Simulation summary

compound	space group	case	method	remark	result
orthorhombic Mo2SSe3	Pmn21, orthorhombic	-	DD-r²SCANH	-	computed band-gap energy 1.31 eV
hexagonal Y5Ge3	P63/mcm, hexagonal	Bi on the Y site (8-fold site), 1 in 20	r²SCAN+D3(BJ)	-	electronic DOS in a window of about ±0.4 eV centered on the Fermi energy 0.548 states/eV per atom
Pt4S2Se3Te3	-	Br substituting for Te (site 1 of 3) in a sheet, 1 in 6	r²SCAN+D3(BJ)	-	substitution energy 0.02 eV
rhombohedral CdIn4Sb4S	R3m, rhombohedral	-	GGA-PBEsol	without LO-TO splitting	highest Γ-point phonon frequency 287 cm⁻¹